Simulation summary

With DFT-PBEsol, we obtain for MoCrGe2S2 (P2/m) ((001) in-plane biaxial strain of -3%) a lattice constant a of 5.862 Å, a lattice constant b of 2.735 Å, a lattice constant c of 6.261 Å, a density of 5.966 g/cm³, a mean distance to the nearest neighbour of 2.351 Å and a shortest distance from S to its first shell of neighbours of 2.225 Å.
With DFT-r2SCAN, we obtain for hexagonal LaCl3 (P63/m) (at 6 GPa) a lattice constant a of 7.078 Å, a lattice constant c of 4.344 Å, a density of 4.322 g/cm³, a mean distance to the nearest neighbour of 2.847 Å, a shortest distance from Cl to its first shell of neighbours of 2.847 Å and a longest distance from Cl to its first shell of neighbours of 2.909 Å. Measurements on LaCl3 (P63/m) at ambient pressure find a density of 3.86 g/cm³ (single crystal). Measurements on LaCl3 (Y(OH)3 type, P63/m) at ambient pressure find a = 7.48, c = 4.38 Å.
Calculations on HfCo2 (Fd-3m) with DFT (LDA) yield a lattice constant a of 6.697 Å, a density of 13.11 g/cm³, a mean distance to the nearest neighbour of 2.504 Å, a shortest distance from Hf to its first shell of neighbours of 2.776 Å and a longest distance from Hf to its first shell of neighbours of 2.900 Å. As measured, it has a = 6.918 Å (C15 Cu2Mg type).
With rev-vdW-DF2, we obtain for PbZnSSe (P3m1) (-3% uniaxial strain along [0001]) a lattice constant a of 3.932 Å, a lattice constant c of 7.101 Å, a density of 6.699 g/cm³, a mean distance to the nearest neighbour of 2.639 Å, a shortest distance from Se to its first shell of neighbours of 2.867 Å and a longest distance from Se to its first shell of neighbours of 3.028 Å.